At the HSE03 level, MoNbTa2Se8 in Imm2 shows a density of states N(E) averaged over approximately EF ± 0.4 eV of 0.496 states/eV per atom.
According to LDA, a Si_{Ga} center (3-fold site) in GaB3N2P2 in Cm (1 in 4) has a density of states N(E) averaged over approximately EF ± 0.4 eV of 0.132 states/eV per atom.